Computed values

amorphous InGaZnO4, Zn atom (neighbours O at 1.91, 1.97 and 2.03 Å; H at 1.67 Å; nearest metal Ga at 3.08 Å; 1.58 Å from the defect) at an O vacancy holding one H (charge -1; as H on metal; the missing O was bonded to 2 In, 1 Ga and 1 Zn; nearest metals Zn at 1.6 Å, Ga at 2.2 Å, In at 2.4 Å, Ga at 3.1 Å and In at 3.3 Å) by r2SCAN meta-GGA (remark: not checked against measurements; a learned potential made the glass; metals trap two of the electrons, and in HSE06 such forms are almost never as stable as charge +1; without the cell's charged background, about 0.2 eV higher per unit of positive charge; with the core hole its sign may differ) => initial-state Zn 1s binding-energy shift (relative to its element's mean in the defect-free film) 0.43 eV, initial-state Zn 1s binding-energy shift (relative to the same atom without the defect) 0.33 eV